| Formula | Symmetry | Case | Theory | Remark | Isotropic ²⁷Al hyperfine coupling a [MHz] | Axial ²⁷Al hyperfine coupling b (A∥ = a + 2b) [MHz] |
|---|---|---|---|---|---|---|
| θ-Al<sub>2</sub>O<sub>3</sub> | C2/m, no. 12 | complex formed by Hf on the Al site and Hf on the Al site, charge +1, spin 1/2, on the Al site with 6 O at a mean 1.93 Å and the Al site with 6 O at a mean 1.93 Å, about Cs symmetry, nucleus: Al with 4 O at 1.74 to 1.78 Å, 3.28 Å from the atom with the most spin, mean of 2 alike | DD-PBE0 on HSE06 geometries | the isotropic part lacks core polarization | 6.91 | 0.69 |
| wurtzite AlN | P63mc | Ni on Al's site, charge -2, spin 1/2, about Cs symmetry, nucleus: Al with 4 N at 1.82 to 1.93 Å, 3.05 Å from the atom with the most spin | HSE06 | the isotropic part lacks core polarization | -2.54 | 0.81 |